Simulation summary

crystal  case  functional  remark  result
N$_{2}$H$_{4}$* dissociation to 2 NH$_{2}$* on Ir(100)  -  harmonic transition-state theory on optB88-vdW//rev-vdW-DF2  the same calculation in rev-vdW-DF2 missed its lab check on barriers  log₁₀ of the forward rate constant k$_{f}$ (s⁻¹) at 200 °C 11.6; log₁₀ of the forward rate constant k$_{f}$ (s⁻¹) at 300 °C 11.9; log₁₀ of the forward rate constant k$_{f}$ (s⁻¹) at 400 °C 12.2; log10 of the reverse rate coefficient in s⁻¹ per surface site at 300 °C, for unit coverages of the reacting species -6.9; log10 of the reactive sticking coefficient at 300 °C 0.0
the reaction MoO2I2* → MoO2I* + I* on Mo(321) precovered with 5.4 Al per nm²  1.11 nm² cell  harmonic transition-state theory on rev-vdW-DF2  this method missed its lab check on clean surfaces' barriers; it may split as it lands; may be too fast, as any rise to the separated fragments isn't counted  log₁₀ of the forward rate constant k$_{f}$ (s⁻¹) at 200 °C 10.1; log₁₀ of the forward rate constant k$_{f}$ (s⁻¹) at 300 °C 10.6; log₁₀ of the forward rate constant k$_{f}$ (s⁻¹) at 400 °C 10.9